[DFT (LDA)] K2PdH6 [Fm-3m]: static permittivity = 5.8